Simulation summary

## bare α-Al2O3(1-102) slab, etch step CHF3(g) → CHF2 (on 1 Al and 1 O) + F (on 1 Al) (CHF3 breaking its C-F bond), 1.22 nm² cell
r2SCAN+rVV10 results
remark: charges from the smooth valence density
Bader effective charge of the reacting Al atom at the reaction's saddle point: 2.52 e
Bader effective charge of the reacting O atom at the reaction's saddle point: -1.55 e
Bader effective charge of the reacting C atom at the reaction's saddle point: 1.51 e
Bader effective charge of the reacting F atom at the reaction's saddle point: -0.79 e

## clean (10-10) surface of AlN, reaction WF6 → WF5* + F* (dissociative adsorption), 0.93 nm² cell
r2SCAN+rVV10 results
Bader partial charge of the reacting aluminum atom at the transition state: 2.52 e
Bader partial charge of the reacting nitrogen atom at the transition state: -1.82 e
Bader partial charge of the reacting tungsten atom at the transition state: 3.21 e
Bader partial charge of the reacting fluorine atom at the transition state: -0.84 e

## (01-12) surface of α-AlF3 at its pentacoordinate site, ligand transfer F* + SiCl4 → Cl* + SiFCl3, which hands Cl to a top Al atom (originally bonded to 5 F; already with 2 Cl in place of as many F), 1.92 nm² cell
r2SCAN+rVV10 results
remark: other bonds change too
atomic charge of the reacting Al atom at the transition state from Bader analysis: 2.62 e
atomic charge of the reacting F atom at the transition state from Bader analysis: -0.91 e
atomic charge of the reacting Si atom at the transition state from Bader analysis: 3.02 e
atomic charge of the reacting Cl atom at the transition state from Bader analysis: -0.74 e